First-principles data

Q: What does r²SCAN give for ThAl2CaO6 in Pmn21?
A: The electron self-trapping energy is 0.81 eV and the self-trapped electron level depth is 1.78 eV.

Q: What does r²SCAN give for Bi2Ag4O5 in Pnna (remark: no self-trapped carrier was found)?
A: The electron self-trapping energy is 0.00 eV and the small electron polaron binding energy on a metal or metalloid site is 0.00 eV.

Q: What does r²SCAN give for AlBeMgCuS4 in Pc?
A: The electron self-trapping energy is 0.03 eV and the self-trapped electron level depth is 1.23 eV.

Q: What does r2SCAN+rVV10 give for KTiO4H3 in R-3?
A: The electron self-trapping energy is 1.52 eV and the self-trapped electron level depth is 3.24 eV.

Task: estimate the r²SCAN result for sodium molybdate (Na2MoO4) in Pnma.
Answer: electron self-trapping energy 0.97 eV, self-trapped electron level depth 2.14 eV and depth of the self-trapped electron level on Mo 2.14 eV

Q: What does r²SCAN give for Ca2BiVO6 in Cmc21?
A: The electron self-trapping energy is 0.94 eV, the self-trapped electron level depth is 1.94 eV and the small electron polaron binding energy on a metal or metalloid site is 0.94 eV.

Q: What does r2SCAN+rVV10 give for W2Tl6TeO18 in P42/mnm (remark: no self-trapped carrier was found)?
A: The electron self-trapping energy is 0.00 eV.

Task: estimate the r²SCAN result for ZnCu2GeO4 in P2/c (remark: no self-trapped carrier was found).
Answer: electron self-trapping energy 0.00 eV

Task: estimate the r²SCAN result for TlCd2O5B in Pbam (remark: no self-trapped carrier was found).
Answer: electron self-trapping energy 0.00 eV

Q: What does r²SCAN give for Tl3InTiGeO10 in Pmn21 (remark: no self-trapped carrier was found)?
A: The electron self-trapping energy is 0.00 eV.

Q: What does r²SCAN give for CuNa15Si16O16N16 in P1?
A: The electron self-trapping energy is 0.74 eV and the self-trapped electron level depth is 2.27 eV.

Q: What does r²SCAN give for Cs2CaHgF6 in R3?
A: The electron self-trapping energy is 1.48 eV, the self-trapped electron level depth is 3.44 eV and the small electron polaron binding energy on a metal or metalloid site is 1.48 eV.

Task: estimate the r²SCAN result for Rb3Bi2(PO4)3 in C2/c.
Answer: electron self-trapping energy 1.27 eV, self-trapped electron level depth 2.86 eV and small electron polaron binding energy on a metal or metalloid site 1.27 eV

Q: What does r2SCAN+rVV10 give for BAs3O6 in P21?
A: The electron self-trapping energy is 0.81 eV, the self-trapped electron level depth is 3.21 eV and the small electron polaron binding energy on a metal or metalloid site is 0.81 eV.

Task: estimate the r²SCAN result for TiLaClF6 in P63/mmc.
Answer: electron self-trapping energy 1.22 eV, self-trapped electron level depth 2.49 eV and small electron polaron binding energy on a metal or metalloid site 1.22 eV

Q: What does r²SCAN give for AlBiSr2O6 in R-3 (remark: no self-trapped carrier was found)?
A: The electron self-trapping energy is 0.00 eV.